DFT results

reaction Ru(CH2CHCH2)2(cod)* → Ru(CH2CHCH2)(cod)* + CH2CHCH2* on Ru(0001) precovered with 7.5 O per nm², 1.59 nm² cell, cod: 1,5-cyclooctadiene; harmonic transition-state theory on optB88-vdW//rev-vdW-DF2 (remark: the same calculation in rev-vdW-DF2 missed its lab check on clean surfaces' barriers; the saddle is mainly another motion than the bond's breaking; may be too fast, as any rise to the separated fragments isn't counted); log10 of the forward rate constant in s⁻¹ (200 °C) 1.5; log10 of the forward rate constant in s⁻¹ (300 °C) 3.6; log10 of the forward rate constant in s⁻¹ (400 °C) 5.0
reaction MoH2(Cp)* → MoH(Cp)* + H* on Mo(321); harmonic transition-state theory on RPBE//rev-vdW-DF2; log10 of the forward rate constant in s⁻¹ (200 °C) 10.6; log10 of the forward rate constant in s⁻¹ (300 °C) 11.1; log10 of the forward rate constant in s⁻¹ (400 °C) 11.4; log10 of the backward rate constant in s⁻¹ (300 °C, per site at unit coverages) 8.9
the reaction RuCl(CO)3* → RuCl(CO)2* + CO* on Al/Ru-terminated RuAl(110); harmonic transition-state theory on r2SCAN+rVV10//rev-vdW-DF2 (remark: the same calculation in rev-vdW-DF2 missed its lab check on barriers; the slab's lower magnetic state isn't used); log10 of the forward rate constant in s⁻¹ (200 °C) 11.5; log10 of the forward rate constant in s⁻¹ (300 °C) 11.8; log10 of the forward rate constant in s⁻¹ (400 °C) 12.0; log10 of the backward rate constant in s⁻¹ (300 °C, per site at unit coverages) 10.8
CH3CH(CH2)NCHCH(ads) → CH3C(CH2)NCHCH(ads) + H(ads) on NiSi(010) (Ni/Si termination, b < a < c); harmonic transition-state theory on rev-vdW-DF2 (remark: this method missed its lab check on barriers); log10 of the forward rate constant in s⁻¹ (200 °C) 5.3; log10 of the forward rate constant in s⁻¹ (300 °C) 6.7; log10 of the forward rate constant in s⁻¹ (400 °C) 7.6; log10 of the backward rate constant in s⁻¹ (300 °C, per site at unit coverages) 7.0
reaction Sc(cyclo[C(CH2)CHCHCHCH])(MeCp)2* → Sc(MeCp)2* + cyclo[C(CH2)CHCHCHCH]* on Sc/Si-terminated ScSi(010) (axes c < a < b); harmonic transition-state theory on rev-vdW-DF2 (remark: this method missed its lab check on barriers; an adsorbate's ring lies on the surface, and has nearly left its metal); log10 of the forward rate constant in s⁻¹ (200 °C) 9.4; log10 of the forward rate constant in s⁻¹ (300 °C) 10.2; log10 of the forward rate constant in s⁻¹ (400 °C) 10.7
N2H4(ads) → 2 NH2(ads) on Ir(211) with 12.8 preadsorbed F atoms per nm², surface cell area 1.09 nm²; harmonic transition-state theory on optB88-vdW//rev-vdW-DF2 (remark: the same calculation in rev-vdW-DF2 missed its lab check on clean surfaces' barriers; the layer rearranges into a higher form than its reference, and a lower one may exist); log10 of the forward rate constant in s⁻¹ (200 °C) -0.4; log10 of the forward rate constant in s⁻¹ (300 °C) 2.1; log10 of the forward rate constant in s⁻¹ (400 °C) 3.9; log10 of the backward rate constant in s⁻¹ (300 °C, per site at unit coverages) 1.5
reaction cyclo[CH(Si)CHCHCHCH]* → (Cp)* + Si* on Si-terminated HfSi(210) (axes b < c < a); harmonic transition-state theory on optB88-vdW//rev-vdW-DF2 (remark: the same calculation in rev-vdW-DF2 missed its lab check on barriers; the barrier may be too low, as DFT didn't follow the whole path); log10 of the forward rate constant in s⁻¹ (200 °C) 10.6; log10 of the forward rate constant in s⁻¹ (300 °C) 11.0; log10 of the forward rate constant in s⁻¹ (400 °C) 11.4; log10 of the backward rate constant in s⁻¹ (300 °C, per site at unit coverages) 3.4
elementary step cyclo[CH2CH2CH2CH2CH2CH2CHCH]* → cyclo[CH2CH2CH2CHCH2CH2CHCH]* + H* on the Rh(100) surface; harmonic transition-state theory on r2SCAN+rVV10//rev-vdW-DF2 (remark: the same calculation in rev-vdW-DF2 missed its lab check on barriers); log10 of the forward rate constant in s⁻¹ (200 °C) 7.9; log10 of the forward rate constant in s⁻¹ (300 °C) 8.7; log10 of the forward rate constant in s⁻¹ (400 °C) 9.2; log10 of the backward rate constant in s⁻¹ (300 °C, per site at unit coverages) 6.9; log10 of the reaction probability per collision from the gas (300 °C) 0.0